First-principles data

optB88-vdW//rev-vdW-DF2 predicts that the decomposition of surface-bound HCHO to surface-bound CH$_2$ and O on Ru(0001) with 5.9 coadsorbed CH$_3$ per nm² (in-plane cell area 1.02 nm²) (remark: the same calculation in rev-vdW-DF2 missed its lab check on clean surfaces' barriers; any barrier to entering the layer is left out) has an energy of the transition state relative to the gas-phase reactant of -0.50 eV.
rev-vdW-DF2 gives the reaction CH3CH2I* → CH2CH2I* + H* on Mo(110) precovered with 4.5 N(CH3)2 per nm² (1.12 nm² cell) (remark: this method missed its lab check on clean surfaces' barriers; the layer rearranges into a higher form than its reference, and a lower one may exist; a lower path, on which other bonds change too, may exist; a reactant or product has no intact minimum) an energy of the transition state relative to the gas-phase reactant of 0.44 eV.